Calculated properties

Crystal  Space group  Case  Method  Compression modulus [GPa]  experiment
Pd  Fm-3m, no. 225  P = 4 GPa  GGA-PBEsol  225  Pd (Fm-3m) at ambient pressure: bulk modulus = 190 GPa (298 K)
KTaS3  Pm-3m  -  PET-MAD-S 1.6 (machine-learned potential)  90  -